Calculated properties

the P21/c monoclinic phase of HfO2 with In dopants at 6.25% of cation sites and charge-neutralizing O vacancies at 1.56% of sites (in-plane lattice fixed to the polar phase's (111) plane at -2% biaxial strain, most stable orientation of this phase, one Hf30In2O63 special quasirandom structure) was studied in r2SCAN+rVV10 (remark: the monoclinic phase is strongly distorted), where its Q_Bader(In), mean equals 2.00 e, its Q_Bader(Hf), mean equals 2.72 e and its Q_Bader(O), mean equals -1.36 e. rock salt ZnO with In on 4.17% of the cation sites and compensating vacancies on 2.08% of the cation sites (stress-free, one quasi-random Zn45In2O48 cell) was studied in r2SCAN+rVV10, where its Q_Bader(In), mean equals 1.93 e, its Q_Bader(Zn), mean equals 1.34 e and its Q_Bader(O), mean equals -1.33 e. polar orthorhombic HfO2 (space group Pca2_1) with 12.5% of the cations replaced by In and 12.5% by Nb (cell and ions relaxed to zero stress, single Hf24In4Nb4O64 SQS cell) was studied in r2SCAN+rVV10, where its Q_Bader(In), mean equals 2.03 e, its Q_Bader(Hf), mean equals 2.73 e, its Q_Bader(Nb), mean equals 2.88 e and its Q_Bader(O), mean equals -1.33 e. Within r2SCAN+rVV10, antipolar orthorhombic (Pbca) ZrO2 with In on 6.25% of the cation sites and compensating vacancies on 1.56% of the O sites (stress-free, one quasi-random Zr30In2O63 cell) is found to have a Q_Bader(In), mean of 2.01 e, a Q_Bader(Zr), mean of 2.69 e and a Q_Bader(O), mean of -1.34 e. Within DFT-r2SCAN, amorphous In-Ga-Zn-O (In:Ga:Zn = 2:2:1) (remark: a learned potential made the glass) is found to have an average Bader net atomic charge of In of 1.95 e, an average Bader net atomic charge of Ga of 1.95 e, an average Bader net atomic charge of Zn of 1.32 e and an average Bader net atomic charge of O of -1.30 e. the P21/c monoclinic phase of Hf0.5Zr0.5O2 with In dopants at 12.5% of cation sites and charge-neutralizing O vacancies at 3.12% of sites (cell and ions relaxed to zero stress, single Hf14Zr14In4O62 SQS cell) was studied in r2SCAN+rVV10, where its Q_Bader(In), mean equals 2.00 e, its Q_Bader(Hf), mean equals 2.71 e, its Q_Bader(Zr), mean equals 2.68 e and its Q_Bader(O), mean equals -1.35 e. a random zinc-blende Ga0.5In0.5Sb alloy was studied in DFT-r2SCAN, where its ⟨q_Bader(In)⟩ equals 0.52 e, its ⟨q_Bader(Ga)⟩ equals 0.39 e and its ⟨q_Bader(Sb)⟩ equals -0.46 e. polar orthorhombic (Pca21) ZrO2 with In on 6.25% of the cation sites and compensating vacancies on 1.56% of the O sites ((111) film at -2% biaxial strain, one quasi-random Zr30In2O63 cell) was studied in r2SCAN+rVV10, where its Q_Bader(In), mean equals 2.01 e, its Q_Bader(Zr), mean equals 2.68 e and its Q_Bader(O), mean equals -1.34 e.